{"compound": "Cs2NaAsBr2Cl4", "space_group": "I4/mmm", "method": "r2SCAN-L", "conduction-band effective mass [m0]": 0.58}